Calculations on Yb(NO₃)₃ (space group P2₁/c, #14) with HSE yield a calculated band gap E_g of 4.1 eV.

With r2SCAN+rVV10, we obtain for C15H10BrNO2 (space group Cc) a calculated band gap E_g of 3.1 eV.

Calculations on CsAgPuCl5 (space group C2/c) with HSE yield a calculated band gap E_g of 3.5 eV.

With r²SCAN, we obtain for Sc₂CoAuC (space group P4/mmm, #123) a calculated band gap E_g of 0.0 eV.

Calculations on Zr₂TiNi₂Pd₂As₄ (space group Pm, #6) with HSE yield a calculated band gap E_g of 0.0 eV.

Calculations on Ca(OH)Cl (space group P3m1, #156) with HSE yield a calculated band gap E_g of 6.8 eV.

With r2SCAN+U, we obtain for Cu2MnCr3O8 (space group R-3m) a calculated band gap E_g of 0.0 eV.

With r²SCAN, we obtain for YNiAl₂ (space group Cmmm, #65) a calculated band gap E_g of 0.0 eV.

Calculations on Sr2Cr2O7 (space group C2/m) with HSE yield a calculated band gap E_g of 2.2 eV.

Calculations on RbNp₂F₇ (space group Cmmm, #65) with HSE yield a calculated band gap E_g of 2.8 eV.

With HSE, we obtain for AgSnTeSe (space group R-3m, #166) a calculated band gap E_g of 0.0 eV.

With HSE, we obtain for K₂NaUBr₈ (space group P2/m, #10) a calculated band gap E_g of 1.7 eV.

Calculations on Ca5Al2Ge2N8 (space group Pbcn) with HSE yield a calculated band gap E_g of 3.6 eV.

Calculations on TlCrGe₂Br₈ (space group P-3, #147) with HSE yield a calculated band gap E_g of 2.4 eV.

Calculations on Sr₂CaCl₆ (space group P4₂/mnm, #136) with HSE yield a calculated band gap E_g of 6.7 eV.

Calculations on FeRuS₂ (space group P-4m2, #115) with r2SCAN+rVV10 yield a calculated band gap E_g of 0.0 eV.